With r²SCAN, we obtain for a substitutional indium impurity at the cadmium site (site 5 of 6) in Cd6S4SeTe (space group P3m1) (1 in 18) an a of 4.292 Å, a unit cell dimension c of 20.92 Å, an average bond length at the dopant site (4 nearest neighbors) of 2.565 Å and a per-atom volume change ΔV/V0 of 1.014 %.